Computed values

When W on Mo's site beside an adatom of H in free-standing monolayer 2H-MoTe2 is calculated with rev-vdW-DF2, the most stable charge with Fermi level in mid gap is 1 e.

When Zr on S's site in free-standing monolayer 2H-WS2 is calculated with dielectric-dependent range-separated hybrid r²SCAN, the most stable charge with Fermi level in mid gap is 0.00 e, the highest stable charge is 1 e and the lowest stable charge is 0.00 e.